Calculated properties

KAuCdS2 in P2/c | GLLB-SC | computed band-gap energy 3.80 eV
Sc3InAlN5 in R3m, at p = 2 GPa | rev-vdW-DF2 | computed band-gap energy 0.87 eV
Ga7N3P3As in Imm2 | LDA | computed band-gap energy 0.00 eV
ZrAs2O6F2 in P-3m1, -1.2% strain applied along the [0001] axis | GW (G0W0@HSE06) | computed band-gap energy 7.39 eV